Formula & Functional & Remark & E$_{ads}$ (vs. isolated atom, negative = bound) [eV] \\
\hline
Sb adatom on bare AlN(10$\bar{1}$0) & r2SCAN+rVV10 & not checked against measurements & -2.308 \\
single Ru adatom on a single pseudomorphic layer of Cu on Pt(111) & r2SCAN+rVV10 & this method missed its lab check on metal adatoms; the adatom is metastable, as it's lower once it enters or rearranges the surface; it's partly embedded in the top layer; the program warned about an electronic state; functionals disagree on its spin; the added element's arrangement is assumed & -3.998 \\
Ag_1 on Cu(110) & RPBE & the same calculation in r2SCAN+rVV10 missed its lab check on metal adatoms & -2.074 \\
a single Bi adatom on bare α-Al2O3(0001) & rev-vdW-DF2 & the same calculation in r2SCAN+rVV10 missed its lab check on metal adatoms & -1.104 \\
a single P adatom on monolayer 1T-SnS2 & PBEsol & not checked against measurements & -2.168 \\
a single Fe adatom on bare NiSi(010), in the setting Pnma, whose b is the shortest axis & r2SCAN+rVV10 & this method missed its lab check on metal adatoms; probably depends on the cell's size; functionals disagree on its spin; the thin slab distorts; the surface is metastable, as it has a lower form & -4.725 \\
single Cu adatom on the Al_0.75Ru_0.25 top layer of Al(111) & RPBE & the same calculation in r2SCAN+rVV10 missed its lab check on metal adatoms; a lower site was missed; a lower site may have been missed; the adatom is metastable, as it's lower once it enters or rearranges the surface; the adatom is partly embedded, or the surface buckles under it; the added element's arrangement is assumed & -2.384 \\
a single Hf adatom on monolayer WSe2 & PBEsol & the same calculation in r2SCAN+rVV10 missed its lab check on metal adatoms; the adatom is metastable, as it's lower once it enters or rearranges the surface & -2.145 \\
C_1 on Os(0001) & PBEsol & not checked against measurements & -8.261 \\
adsorbed Hf monomer on Ru(0001) with a complete H adlayer occupying the threefold fcc sites & RPBE & the same calculation in r2SCAN+rVV10 missed its lab check on metal adatoms; the adatom is metastable, as it's lower once it enters or rearranges the surface & -4.886 \\
single O adatom on monolayer MoSe$_2$ & PBEsol & not checked against measurements & -3.201 \\
Zn adatom on bare RuAl(110) & r2SCAN+rVV10 & this method missed its lab check on metal adatoms; the program warned about an electronic state; the slab's magnetism may be an artefact & -1.990 \\
single Bi atom adsorbed on the distorted bare (100) surface of cubic TaN & RPBE & the same calculation in r2SCAN+rVV10 missed its lab check on metal adatoms; a soft, vacancy-free slab, unlike the real crystal & -2.110 \\
a single Au adatom on bare MgO(100) & PBEsol & the same calculation in r2SCAN+rVV10 missed its lab check on metal adatoms & -1.176 \\
Si_1 on W(211) & RPBE & not checked against measurements & -5.723 \\
a single Al adatom on Ta(110) under 1.5% of biaxial compression & PBEsol & the same calculation in r2SCAN+rVV10 missed its lab check on metal adatoms & -3.918 \\
lone Al adatom on biaxially stretched graphene (3% tensile strain) & PBEsol & the same calculation in r2SCAN+rVV10 missed its lab check on metal adatoms & -1.509 \\
Cl adatom on bare GaAs(110) & r2SCAN+rVV10 & not checked against measurements & -2.604 \\
Cr adatom on bare InAs(110) & HSE06+D3(BJ)//r2SCAN+rVV10 & the same calculation in r2SCAN+rVV10 missed its lab check on metal adatoms; the adatom is metastable, as it's lower once it enters or rearranges the surface; it lies within the top layers, so is no ordinary adatom & -2.090 \\
Ni adatom on bare TiC(100) & rev-vdW-DF2 & the same calculation in r2SCAN+rVV10 missed its lab check on metal adatoms; the program warned about an electronic state & -3.563 \\
single Ti atom adsorbed on the Ag(111) surface at a biaxial tensile strain of 3% & r2SCAN+rVV10 & this method missed its lab check on metal adatoms & -2.546 \\
Au_1 on Zr(0001) & r2SCAN+rVV10 & this method missed its lab check on metal adatoms; the slab's magnetism may be an artefact & -4.661 \\
C_1 on Rh(111) & r2SCAN+rVV10 & not checked against measurements; the slab's magnetism may be an artefact & -7.357 \\
a single Nb adatom on Mo(211) & PBEsol & the same calculation in r2SCAN+rVV10 missed its lab check on metal adatoms & -7.333 \\
Al_1 on Zn(0001) & RPBE & the same calculation in r2SCAN+rVV10 missed its lab check on metal adatoms & -1.706 \\
Rh_1 on Pd(111) & RPBE & the same calculation in r2SCAN+rVV10 missed its lab check on metal adatoms; the slab's magnetism may be an artefact & -3.132 \\
a single H adatom on bare anatase TiO2(101) & PBEsol & not checked against measurements & -2.441 \\
a single N adatom on bare WC(0001), ending in W & r2SCAN+rVV10 & not checked against measurements & -6.957 \\
Hf adatom on bare GaN(10$\bar{1}$0) & PBEsol & the same calculation in r2SCAN+rVV10 missed its lab check on metal adatoms; the adatom is metastable, as it's lower once it enters or rearranges the surface & -6.174 \\
Na/1T-HfS$_2$ monolayer (single adatom) & r2SCAN+rVV10 & this method missed its lab check on metal adatoms; may depend on the cell and k-mesh & -2.428 \\
Os_1 on Ni(100) & r2SCAN+rVV10 & this method missed its lab check on metal adatoms & -6.203 \\
Si_1 on Fe(100) & r2SCAN+rVV10 & not checked against measurements & -5.776 \\